Triangular 15-atom Ti islands on the (0001) surface of Ti (space group P63/mmc) (unreconstructed, one layer high on the crystal's own sites, 6×6 cell, one bounded by A steps (square microfacets) and one by B steps (triangular microfacets)) was studied in DFT-PBEsol (remark: not checked against measurements; includes the corners and the periodic images), where its energy of the A-step island minus the B-step island's equals 13.0 meV and its energy of the A-step island minus the B-step island's (per atomic spacing of perimeter) equals 0.8 meV.